{"compound": "intermetallic CaIrZn", "space_group": "#12", "method": "r²SCAN", "unscreened plasma frequency [eV]": 2.52, "root-mean-square Fermi velocity [×10⁵ m/s]": 5.01, "ρλ [×10⁻¹⁶ Ω m²]": 41.6, "min. plasma freq. [eV]": 1.90, "largest principal plasma frequency [eV]": 3.10, "electrical resistivity times electron mean free path (ρ·λ) for transport along the best axis [×10⁻¹⁶ Ω m²]": 28.2}
{"compound": "CrRh6Ga5", "space_group": "Cmmm", "method": "r²SCAN", "unscreened plasma frequency [eV]": 2.51, "root-mean-square Fermi velocity [×10⁵ m/s]": 2.87, "ρλ [×10⁻¹⁶ Ω m²]": 26.8, "min. plasma freq. [eV]": 2.19, "largest principal plasma frequency [eV]": 2.89, "electrical resistivity times electron mean free path (ρ·λ) for transport along the best axis [×10⁻¹⁶ Ω m²]": 22.2}